HSE run on 2H-MoTe2 (P63/mmc), Ag on Mo's site (remark: this charge state isn't settled) finished: Ag–Te nearest-neighbour bond length for charge +1 = 2.75 angstrom, displacement of Ag from the lattice site in charge state +1 = 0.01 angstrom, Ag–Te nearest-neighbour bond length for charge 0 = 2.67 angstrom, displacement of Ag from the lattice site in charge state 0 = 0.54 angstrom, Ag–Te nearest-neighbour bond length for charge -1 = 2.66 angstrom, displacement of Ag from the lattice site in charge state -1 = 0.55 angstrom